Calculated properties

crystal & symmetry & case & theory & remark & result \\
\hline
Ga7AlAs8 & F-43m & Ag on Al's site, an ordered alloy & HSE06 & may be too deep & spectral width of the emission at T = 300 K (e⁻ capture, initial q = -1) 0.17 eV \\
MgZnSe2 & P-4m2 & Pb on Zn's site, an ordered alloy & DD-RSH-CAM & - & spectral width of the emission at T = 300 K (e⁻ capture, initial q = +1) 0.36 eV \\
zircon-type ZrSiO4 & - & W substituting for Si & HSE06 & - & luminescence band width at 300 K for capture of a hole by the defect with charge +1 0.79 eV \\
ordered AlSb0.125As0.875 & F-43m & interstitial W atom, an ordered alloy & DD-RSH-CAM & a lower state may be missing; this method missed its lab check on levels & luminescence band width at 300 K for capture of a hole by the defect with charge 0 0.22 eV \\
ordered In0.25Al0.75As & P-43m & C substituting for Al, an ordered alloy & DD-RSH-CAM & this method missed its lab check on levels & luminescence band width at 300 K for capture of a hole by the defect with charge 0 0.25 eV \\
ordered Mg0.25Zn0.75Se & P-43m & Cr substituting for Mg, an ordered alloy & HSE06 & this method missed its lab check on levels & spectral width of the emission at T = 300 K (e⁻ capture, initial q = +1) 0.35 eV \\
MgZn7Se8 & F-43m & Cr on Mg's site, an ordered alloy & DD-RSH-CAM & this method missed its lab check on levels & spectral width of the emission at T = 300 K (e⁻ capture, initial q = +1) 0.36 eV \\
YAG (Y3Al5O12) & Ia-3d & Ag on Y's site & HSE06 & - & spectral width of the emission at T = 300 K (e⁻ capture, initial q = -1) 0.71 eV \\
ordered In0.5Al0.5P & P-4m2 & Cr substituting for In & DD-RSH-CAM & this method missed its lab check on levels & spectral width of the emission at T = 300 K (e⁻ capture, initial q = 0) 0.28 eV \\
zinc-blende CdS & F-43m & Rh on Cd's site & DD-RSH-CAM & - & spectral width of the emission at T = 300 K (e⁻ capture, initial q = +1) 0.41 eV \\
rhombohedral perovskite lanthanum aluminate & - & Ta substituting for Al & DD-RSH-CAM & - & luminescence band width at 300 K for capture of a hole by the defect with charge +1 0.73 eV \\
Ga3AlP4 & P-43m & As on Ga's site, an ordered alloy & DD-RSH-CAM & - & luminescence band width at 300 K for capture of a hole by the defect with charge 0 0.24 eV \\
ceria (CeO2) & - & Hf substituting for Ce & DD-RSH-CAM & - & spectral width of the emission at T = 300 K (e⁻ capture, initial q = +3) 0.86 eV \\
zinc blende ZnS & F-43m & Sc substituting for Zn & HSE06 & this method missed its lab check on levels & luminescence band width at 300 K for capture of a hole by the defect with charge 0 0.33 eV \\
ordered Mg0.5Zn0.5O & Pmc21 & Mo substituting for Mg, an ordered alloy & DD-RSH-CAM & - & spectral width of the emission at T = 300 K (e⁻ capture, initial q = +3) 0.86 eV \\
ordered Mg0.75Cd0.25Te & P-43m & interstitial W atom, an ordered alloy & HSE06 & a lower state may be missing; a charge may not be stable; this method missed its lab check on levels & luminescence band width at 300 K for capture of a hole by the defect with charge +1 0.28 eV \\